First-principles data

crystal & space group & theory & computed VBM–CBM gap [eV] \\
\hline
Rb3Y3HfS8 & R-3m & r2SCAN+rVV10 & 2.31 \\
tetragonal ordered In₀.₅Al₀.₅Sb & I-42d, no. 122 & DFT-HSE06 & 1.33 \\
cubic NaRaH₃ & Pm-3m, no. 221 & DFT-HSE06 & 3.19 \\
monoclinic KNbBr₆ & C2/c, no. 15 & DFT-HSE06 & 2.32 \\